| crystal | symmetry | case | method | remark | result |
|---|---|---|---|---|---|
| cubic Si | Fd-3m, no. 227 | interstitial Zr at the perfect screw dislocation, Burgers vector 1/2⟨110⟩, line along ⟨110⟩, core structure: glide set, reconstructed with a double period, one defect per 15.4 Å of line | DFT (r2SCAN) | not checked against measurements | (+1/0) transition level above the bulk valence band maximum for the defect in bulk material 0.64 eV; (0/-1) transition level above the bulk valence band maximum for the defect in bulk material 0.70 eV |
| cubic GaAs | F-43m, no. 216 | Mg_Ga at the As core of the vacancy-type Frank partial, b = 1/3⟨111⟩, line direction ⟨110⟩, stacking fault on (111), lowest-energy core structure found, one defect per 16.0 Å of dislocation line | HSE06 on r2SCAN geometries | not checked against measurements; includes the potential of a charged line, which depends on the cell | ε(+1/-1) − E_VBM,bulk at the core 0.66 eV |
| cubic SiC | F-43m, no. 216 | B_i at the 90° C-core Shockley partial, Burgers vector 1/6⟨112⟩, line along ⟨110⟩, glide plane (111), core structure: glide set, with the double-period reconstruction, one defect per 12.3 Å of line | DFT (r2SCAN) | not checked against measurements | ε(+1/-1) − E_VBM,bulk at the core 1.18 eV; (+3/+2) transition level above the bulk valence band maximum for the defect in bulk material 0.91 eV; (+2/+1) transition level above the bulk valence band maximum for the defect in bulk material 1.19 eV |
| InP | F-43m | Ti on In's site at the In core of the 90° Shockley partial, Burgers vector 1/6⟨112⟩, line along ⟨110⟩, glide plane (111), core structure: glide set, with the double-period reconstruction, one defect per 16.7 Å of line | HSE06 on r2SCAN geometries | not checked against measurements; includes the potential of a charged line, which depends on the cell | ε(+1/0) − E_VBM,bulk at the core 1.06 eV |